Calculations on Ba2Ni3S5 (Cmmm) with MACE-MPA-0 (machine-learned potential) yield a lowest optical phonon at the zone centre (negative if imaginary) of -38.48 cm⁻¹.
With HSE06 hybrid DFT, we obtain for TiCuB (Cmcm) a lowest optical phonon at the zone centre (negative if imaginary) of 183.7 cm⁻¹.
Calculations on AuRhCuZn (F-43m) with DFT (PBEsol) yield a density of states within about 0.2 eV of the Fermi level of 0.215 states/eV per atom, a mean Fermi velocity of 8.133 10⁵ m/s, a shear modulus (Hill average) of 56.08 GPa, a Young's modulus (Hill average) of 153.0 GPa, an elastic constant C11 of 216.8 GPa and an elastic constant C12 of 173.9 GPa.
With PET-MAD-S 1.6 (machine-learned potential), we obtain for Fr₂AgSbBr₂Cl₄ (I4/mmm) a volume of 32.1 Å³/atom.
With HSE06 hybrid DFT, we obtain for V2Nb3N5 (P-6m2) (remark: doubtful: it includes the strain energy of another functional's geometry) an energy of formation of -1.23 eV/atom.
Calculations on Ir₂AgAuSn₈ (I4/mmm) (+4.5% shear strain between [001] and [100]) with r2SCAN meta-GGA yield a mean distance to the nearest neighbour of 2.776 Å, a shortest distance from Au to its first shell of neighbours of 2.841 Å and a longest distance from Au to its first shell of neighbours of 2.915 Å.
Calculations on GdAgGa₂Al (I4̄m2) with r2SCAN meta-GGA yield a net moment of 1.43 μB/atom.
Calculations on Ga₃AlBAs₅ (Imm2) with GFN1-xTB (tight binding) yield a lowest optical phonon at the zone centre (negative if imaginary) of 37.21 cm⁻¹.